Crystal & Space group & Method & G [GPa] & Tensile modulus [GPa] \\
\hline
FeCoAl2 & P2/m & r2SCAN & 96 & 238 \\